At the HSE06 on r²SCAN+rVV10 geometries level, one monolayer of SnSiSe2 in the SnS structure type, oriented with Si,Se above and Sn,Se below (polar initial guess, then relaxed) (remark: not checked against measurements; another form is lower than the polar one) shows an in-plane component of the 2D polarization of 492 pC/m, a change in electrostatic potential from the vacuum below to the vacuum above of -0.906 V and a metal-ion effective charge averaged over its polar off-centering of 4.4 e.

According to r²SCAN, monolayer Si2SeTe in the SnS structure, Si and Se on top, Si and Te at the bottom (polar initial guess, then relaxed) (remark: not checked against measurements; the polarization's branch is taken from another method; another form is lower than the polar one) has an in-plane component of the 2D polarization of 562 pC/m and a metal-ion effective charge averaged over its polar off-centering of 4.8 e.